## Cu3Au (#194), keeping the PdCu3 lattice
PBEsol results
calculated VBM–CBM gap: 0.00 eV
measured: unstrained Cu3Au (phase not stated): band gap = 0 eV (metallic, no gap)

## Y2Sc (Cmcm)
rev-vdW-DF2 results
DOS within ~0.4 eV of EF: 1.700 states/eV per atom

## AgHg2InSe4 (I-42m)
PET-MAD-S 1.6 (machine-learned potential) results
elastic constant C44: 15.44 GPa
Poisson's ratio (Voigt–Reuss–Hill average): 0.396
longitudinal sound velocity vl (polycrystalline): 3.011 km s⁻¹
transverse sound velocity vt of the polycrystalline aggregate: 1.251 km s⁻¹
θD from elastic constants: 137.4 K

## Ga4PAs2Sb (#121)
PET-OMat-S (machine-learned potential) results
V/N: 24.4 Å^3/atom

## Ag4NaBr5 (#139), +0.8% (001) biaxial strain
r2SCAN results
total energy per atom referenced to zero strain: 0.578 meV atom⁻¹
average in-plane stress (tensile positive): 0.461 GPa

## LiTiPtAl (F-43m)
HSE06 results
calculated VBM–CBM gap: 1.70 eV

## PdFe3P (#221)
r2SCAN results
DOS within ~0.2 eV of EF: 1.155 states/eV per atom
spin polarization around the Fermi energy: -71.74 %
maximum local spin moment: 2.809 Bohr magnetons

## Sc4As3S (#65), biaxially strained by +2% in the (001) plane, cell otherwise fixed
PET-MAD-S 1.6 (machine-learned potential) results
total energy per atom referenced to zero strain: 9.814 meV atom⁻¹
average in-plane stress (tensile positive): 3.771 GPa

## Ta2TiMoP4 (Pmm2)
rev-vdW-DF2 results
DOS within ~0.2 eV of EF: 0.245 states/eV per atom

## Ga3Al2N4Sb (Cm)
HSE06 results
calculated VBM–CBM gap: 0.00 eV

## AlB2-type niobium diboride (#191), biaxially strained by +1.6% in the (10-10) plane, cell otherwise fixed
PBEsol+SOC results
softest optical mode frequency at q = 0 (negative if unstable): 398.0 cm^-1

## Ni3CoFe (#8)
PBEsol+DMFT results
largest long-lived d-shell local moment in the paramagnetic state: 1.960 Bohr magnetons
largest instantaneous d-electron local moment: 2.458 Bohr magnetons

## Ca2OsO6 (P-3)
LDA results
ΔHf: -2.25 eV atom⁻¹

## SnCuAsSb (#160)
PBEsol+D3(BJ) results
remark: doubtful: it includes the strain energy of another functional's geometry
ΔHf: 0.21 eV atom⁻¹

## Au2Ca (#74)
r2SCAN results
ρ(300 K): 12.8 μΩ·cm

## Ti3Sn (Pm-3m)
r2SCAN results
DOS within ~0.2 eV of EF: 1.216 states/eV per atom
average vF: 1.895 10⁵ m/s

## PtBaSb (#187)
BLYP results
DOS within ~0.2 eV of EF: 0.752 states/eV per atom
average vF: 4.036 10⁵ m/s

## TaNaN2 (#122)
PBEsol results
remark: doubtful
hole effective mass (harmonic mean over directions): 1.323 m0

## Cd3Ti4 (#191)
PBEsol+SOC results
magnetic moment: 0.09 μ_B/atom

## MgCd2ZnTe4 (P-42m)
r2SCAN results
crystallographic density Dx: 5.169 g/cm^3
average distance from each atom to its closest neighbor: 2.728 angstrom
lattice parameter along the a axis: 6.430 angstrom
length of lattice vector c: 6.409 angstrom
mean distance between the tellurium site and the 4 closest atoms: 2.783 angstrom

## nickel trialuminide (NiAl3) (#12), [100] axis strained uniaxially by -1%
PET-OMAD-S (machine-learned potential) results
total energy per atom referenced to zero strain: 0.281 meV atom⁻¹
applied uniaxial stress (σ > 0 for tension): -0.686 GPa

## RhMoZrHf (#99)
MACE-MPA-0 (machine-learned potential) results
remark: without LO-TO splitting
highest-frequency Γ mode without LO–TO splitting: 193 cm^-1

## PtLi2H4 (#139)
HSE06 results
calculated VBM–CBM gap: 2.96 eV

## BGa3Al4N8 (#156)
PBEsol results
hole effective mass (harmonic mean over directions): 0.701 m0
shear modulus (VRH average): 71.68 GPa
VRH-averaged elastic modulus E: 192.6 GPa
elastic constant C11: 291.7 GPa
elastic constant C12: 205.9 GPa